DFT (r2SCAN) run on non-crystalline In-Ga oxide of metal composition In:Ga = 1:1, O atom (bonded to 2 In and 1 Ga; to 2 In and 2 Ga without the defect; 2.91 Å from the defect) at an O vacancy holding two H (charge +2; as one H on metal and a hydroxyl; the missing O was bonded to 2 In and 2 Ga; nearest metals Ga at 2.0 Å, In at 2.3 Å, Ga at 2.3 Å, In at 3.0 Å and In at 3.3 Å) (remark: such values missed their lab check; a learned potential made the glass) finished: quadrupole coupling C_Q of ¹⁷O = 2.80 MHz, field-gradient asymmetry η = 0.47
LAK on r²SCAN geometries run on non-crystalline In-Zn oxide of metal composition In:Zn = 5:1, O atom (bonded to 4 In; 3.22 Å from the defect) at an O vacancy holding two H (charge +2; as one H on metal and a hydroxyl; the missing O was bonded to 2 In and 1 Zn; nearest metals Zn at 1.8 Å, In at 2.2 Å, In at 2.5 Å, In at 3.4 Å and In at 3.4 Å) (remark: such values missed their lab check; a learned potential made the glass) finished: quadrupole coupling C_Q of ¹⁷O = 1.54 MHz
LAK on r²SCAN geometries run on non-crystalline In-Ga oxide of metal composition In:Ga = 1:2, O atom (bonded to 2 In and 1 Ga; 3.07 Å from the defect) at interstitial H (charge +1; as a hydroxyl; nearest metals Ga at 2.2 Å, Ga at 2.4 Å, Ga at 2.7 Å, Ga at 2.7 Å and Ga at 2.8 Å) (remark: such values missed their lab check; a learned potential made the glass; includes a lasting rearrangement of the glass) finished: quadrupole coupling C_Q of ¹⁷O = 4.89 MHz
DFT (r2SCAN) run on amorphous mixed oxide of indium, gallium and zinc in the atomic proportions 1:1:2, O atom (bonded to 1 In and 2 Ga; to 1 In, 2 Ga and 1 Zn without the defect; 1.79 Å from the defect) at interstitial H (charge +1; as a hydroxyl; nearest metals Zn at 2.3 Å, Zn at 2.4 Å, Ga at 2.8 Å, Zn at 3.1 Å and Ga at 3.2 Å) (remark: such values missed their lab check; a learned potential made the glass; the sign means little, as η is near 1) finished: quadrupole coupling C_Q of ¹⁷O = -2.77 MHz, field-gradient asymmetry η = 0.92
HSE06 on r²SCAN geometries run on amorphous mixed oxide of indium, gallium and zinc in the atomic proportions 1:2:1, O atom (bonded to 1 In, 1 Ga and 2 Zn; 3.52 Å from the defect) at an O vacancy (charge 0; the missing O was bonded to 2 Ga and 2 Zn; nearest metals Ga at 1.3 Å, Zn at 1.8 Å, Zn at 2.0 Å, Ga at 2.4 Å and Ga at 3.2 Å) (remark: such values missed their lab check; a learned potential made the glass; includes a lasting rearrangement of the glass) finished: quadrupole coupling C_Q of ¹⁷O = 2.27 MHz
HSE06 on r²SCAN geometries run on non-crystalline Ga-Zn oxide of metal composition Ga:Zn = 5:1, O atom (bonded to 2 Ga and 1 Zn; 2.97 Å from the defect) at an O vacancy with one H 2.8 Å away (charge -1; as H on metal; the missing O was bonded to 3 Ga; the metals nearest to the vacant site are Ga at 1.5 Å, Ga at 1.6 Å, Ga at 2.3 Å, Ga at 2.9 Å and Ga at 3.1 Å) (remark: such values missed their lab check; a learned potential made the glass; metals trap two of the electrons) finished: quadrupole coupling C_Q of ¹⁷O = 6.49 MHz
LAK on r²SCAN geometries run on non-crystalline Ga-Zn oxide of metal composition Ga:Zn = 2:1, O atom (bonded to 2 Ga and 1 Zn at 1.82 to 2.03 Å) (the lower in coupling of 2 such), non-defective cell, melt-quench realization 3 (remark: such values missed their lab check; a learned potential made the glass; the sign means little, as η is near 1) finished: quadrupole coupling C_Q of ¹⁷O = 4.83 MHz
LAK on r²SCAN geometries run on amorphous In-Ga-Zn oxide (In:Ga:Zn = 3:2:1), O atom (neighbours In at 2.06 Å (which has 5 O), In at 2.09 Å (5 O), In at 2.10 Å (6 O); 2.58 Å from the defect) at an O vacancy holding one H (charge -1; as H on metal; the missing O was bonded to 3 In; nearest metals In at 1.9 Å, In at 2.0 Å, In at 2.4 Å, In at 3.0 Å and Ga at 3.5 Å) (remark: such values missed their lab check; a learned potential made the glass; metals trap two of the electrons, and in HSE06 such forms are almost never as stable as charge +1; the sign means little, as η is near 1) finished: quadrupole coupling C_Q of ¹⁷O = -3.29 MHz, field-gradient asymmetry η = 0.75
LAK on r²SCAN geometries run on non-crystalline In-Ga oxide of metal composition In:Ga = 2:1, O atom (bonded to 3 In and 1 Ga; 2.53 Å from the defect) at an O vacancy holding one H (charge -1; as H on metal; the missing O was bonded to 2 In and 1 Ga; nearest metals Ga at 1.9 Å, In at 2.1 Å, In at 2.3 Å, In at 3.2 Å and Ga at 3.3 Å) (remark: such values missed their lab check; a learned potential made the glass; metals trap two of the electrons, and in HSE06 such forms are almost never as stable as charge +1) finished: quadrupole coupling C_Q of ¹⁷O = 2.26 MHz
HSE06 on r²SCAN geometries run on amorphous InGaZnO4 of low density (5.53 g/cm³), O atom (bonded to 1 In, 1 Ga and 2 Zn; 3.92 Å from the defect) at an O vacancy with one H 4.3 Å away (charge +1; as H on metal; the missing O was bonded to 3 Ga and 1 Zn; the metals nearest to the vacant site are Ga at 2.1 Å, Zn at 2.2 Å, Ga at 2.4 Å, Ga at 2.5 Å and Ga at 3.1 Å) (remark: such values missed their lab check; a learned potential made the glass; the structure isn't a minimum in HSE06) finished: quadrupole coupling C_Q of ¹⁷O = -2.06 MHz
HSE06 on r²SCAN geometries run on non-crystalline In-Ga oxide of metal composition In:Ga = 1:5, O atom (bonded to 1 In and 2 Ga; 2.98 Å from the defect) at interstitial H (charge -1; as H on metal; nearest metals Ga at 1.5 Å, Ga at 2.6 Å, Ga at 2.7 Å, In at 2.8 Å and Ga at 3.1 Å) (remark: such values missed their lab check; a learned potential made the glass; usually not the lowest form at this charge; includes a lasting rearrangement of the glass; the sign means little, as η is near 1) finished: quadrupole coupling C_Q of ¹⁷O = 2.82 MHz
LAK on r²SCAN geometries run on non-crystalline Ga-Zn oxide of metal composition Ga:Zn = 1:5, O atom (bonded to 4 Zn at 1.95 to 2.14 Å), non-defective cell, melt-quench realization 5 (remark: such values missed their lab check; a learned potential made the glass) finished: quadrupole coupling C_Q of ¹⁷O = 1.52 MHz
LAK on r²SCAN geometries run on amorphous In-Ga-Zn oxide (In:Ga:Zn = 1:3:6), O atom (bonded to 1 Ga and 3 Zn at 1.83 to 2.06 Å), defect-free, quenched sample 7 (remark: such values missed their lab check; a learned potential made the glass) finished: quadrupole coupling C_Q of ¹⁷O = 2.70 MHz
HSE06 on r²SCAN geometries run on amorphous mixed oxide of indium, gallium and zinc in the atomic proportions 3:1:1, O atom (bonded to 1 In, 1 Ga and 1 Zn; 2.48 Å from the defect) at an O vacancy holding one H (charge +1; as H on metal; the missing O was bonded to 2 In and 2 Zn; nearest metals Zn at 1.5 Å, In at 2.2 Å, In at 2.3 Å, Zn at 2.3 Å and Zn at 3.4 Å) (remark: such values missed their lab check; a learned potential made the glass; the sign means little, as η is near 1) finished: quadrupole coupling C_Q of ¹⁷O = -3.24 MHz
LAK on r²SCAN geometries run on amorphous mixed oxide of indium, gallium and zinc in the atomic proportions 10:1:1, O atom (bonded to 2 In and 1 Ga; 3.21 Å from the defect) at an O vacancy (charge 0; the missing O was bonded to 3 In and 1 Ga; nearest metals Ga at 1.7 Å, In at 1.9 Å, In at 2.4 Å, In at 2.9 Å and In at 3.5 Å) (remark: such values missed their lab check; a learned potential made the glass) finished: quadrupole coupling C_Q of ¹⁷O = 4.40 MHz
HSE06 on r²SCAN geometries run on amorphous mixed oxide of indium, gallium and zinc in the atomic proportions 2:3:1, O atom (bonded to 1 In, 2 Ga and 1 Zn; 3.41 Å from the defect) at interstitial H (charge +1; as a hydroxyl; nearest metals Zn at 2.5 Å, In at 2.7 Å, Zn at 2.7 Å, In at 2.8 Å and Ga at 3.1 Å) (remark: such values missed their lab check; a learned potential made the glass; includes a lasting rearrangement of the glass) finished: quadrupole coupling C_Q of ¹⁷O = -3.07 MHz